reaction AlH3(N(CH3)3)* → AlH3* + N(CH3)3* on Ir(111) precovered with 2.5 Me-amd per nm², 1.61 nm² cell, Me-amd: N,N'-dimethylacetamidinate by rev-vdW-DF2 (remark: the barrier may be too high, as the path starts above the reactants' lowest state) → Al-N distance in the transition state (breaking bond) 2.74 Å, magnitude of the transition state's imaginary frequency (rigid slab) 44 cm-1, net Bader charge on the adsorbate in the transition state 0.88 e, zero-point correction to the forward barrier -0.06 eV
reaction Al(N(CH3)2)(Me-amd)* → Al(Me-amd)* + N(CH3)2* on Al/Cu-terminated η2-CuAl(001) (axes b < c < a), Me-amd: N,N'-dimethylacetamidinate by rev-vdW-DF2 (remark: the barrier may be too low, as DFT didn't follow the whole path) → Al-N distance in the transition state (breaking bond) 3.44 Å, magnitude of the transition state's imaginary frequency (rigid slab) 64 cm-1, net Bader charge on the adsorbate in the transition state -0.54 e, zero-point correction to the forward barrier -0.03 eV
reaction Al(N(CH3)2)3* → Al(N(CH3)2)2* + N(CH3)2* on Al/Sc-terminated Al3Sc(111) precovered with 15.3 Al per nm², 2.03 nm² cell by rev-vdW-DF2 (remark: the surface itself rearranges; the layer rearranges into a higher form than its reference, and a lower one may exist) → Al-N distance in the transition state (breaking bond) 3.15 Å, magnitude of the transition state's imaginary frequency (rigid slab) 79 cm-1, net Bader charge on the adsorbate in the transition state -1.11 e, zero-point correction to the forward barrier -0.04 eV
dissociation of adsorbed Al(N(CH3)2)Br2 into adsorbed AlBr2 and adsorbed N(CH3)2 on Al-terminated D023-ZrAl3(110) by rev-vdW-DF2 → Al-N distance in the transition state (breaking bond) 3.06 Å, magnitude of the transition state's imaginary frequency (rigid slab) 122 cm-1, net Bader charge on the adsorbate in the transition state -1.43 e, zero-point correction to the forward barrier -0.05 eV
reaction Al(N(CH3)2)I2* → AlI2* + N(CH3)2* on Al/Cu-terminated θ-CuAl2(101) by rev-vdW-DF2 → Al-N distance in the transition state (breaking bond) 3.11 Å, magnitude of the transition state's imaginary frequency (rigid slab) 161 cm-1, net Bader charge on the adsorbate in the transition state -0.40 e, zero-point correction to the forward barrier -0.04 eV
reaction Al(Me-amd)(C2H5)2* → Al(C2H5)2* + Me-amd* on Al-terminated Ni2Al3(10-11), Me-amd: N,N'-dimethylacetamidinate by rev-vdW-DF2 → Al-N distance in the transition state (breaking bond) 3.27 Å, magnitude of the transition state's imaginary frequency (rigid slab) 57 cm-1, zero-point correction to the forward barrier -0.06 eV